DFT results

| compound | symmetry | case | functional | work function [eV] |
|---|---|---|---|---|
| CuGe2Hf2 (100) | C2/m | - | DFT-r2SCAN | 4.10 |
| SiTi2 (332) | I4/mcm | - | DFT-PBEsol | 4.18 |
| Al2PrSi2 (10-12) | P-3m1 | - | DFT-r2SCAN | 4.19 |
| Hf3Ir | I-42m | (100) surface | DFT-r2SCAN | 3.69 |